First-principles data

DFT-PBEsol run on tetragonal RbO4Cl [P42/nmc] finished: density = 2.936 g/cm³, mean nearest-neighbour (NN) spacing = 1.726 Å, lattice parameter along the a axis = 5.341 Å, c lattice constant = 7.332 Å, average of the 12 shortest interatomic distances from the Rb site = 3.133 Å [experimental value: RbO4Cl (orthorhombic, Pnma): density 3.014 g/cm³ (single crystal)]
DFT-PBEsol run on ScIrSi3 [I4mm] finished: density = 6.638 g/cm³, mean nearest-neighbour (NN) spacing = 2.436 Å, lattice parameter along the a axis = 4.055 Å, c lattice constant = 9.780 Å, average of the 17 shortest interatomic distances from the Sc site = 3.156 Å
DFT (r2SCAN) run on Na2TeF6 [P-31m], P-31m order with 33% unlike pairs finished: density = 4.232 g/cm³, mean nearest-neighbour (NN) spacing = 2.237 Å, lattice parameter along the a axis = 6.138 Å, c lattice constant = 6.918 Å
DFT (r2SCAN) run on cubic Pt3Pb7 [Im-3m] finished: density = 13.25 g/cm³, mean nearest-neighbour (NN) spacing = 2.931 Å, lattice parameter along the a axis = 10.07 Å, d_avg (Pb site to first-shell neighbours) = 3.064 Å
DFT-PBEsol run on ZrTiCoIn [P4mm] finished: density = 7.643 g/cm³, mean nearest-neighbour (NN) spacing = 2.677 Å, lattice parameter along the a axis = 3.070 Å, c lattice constant = 7.213 Å, average of the 13 shortest interatomic distances from the Zr site = 3.015 Å
r²SCAN+D3(BJ) run on GaAlS2 [P-6m2] finished: density = 3.099 g/cm³, mean nearest-neighbour (NN) spacing = 2.314 Å, lattice parameter along the a axis = 3.565 Å, c lattice constant = 15.66 Å, average of the 3 shortest interatomic distances from the S site = 2.314 Å
DFT (r2SCAN) run on cubic ZrAg3 [Pm-3m] finished: density = 9.056 g/cm³, mean nearest-neighbour (NN) spacing = 2.996 Å, lattice parameter along the a axis = 4.237 Å, average of the 12 shortest interatomic distances from the Zr site = 2.996 Å
DFT (r2SCAN) run on hexagonal niobium monosulfide [P63/mmc], wurtzite-type initial configuration finished: density = 5.518 g/cm³, mean nearest-neighbour (NN) spacing = 2.403 Å, lattice parameter along the a axis = 4.163 Å, c lattice constant = 5.011 Å, shortest interatomic distance involving Nb = 2.403 Å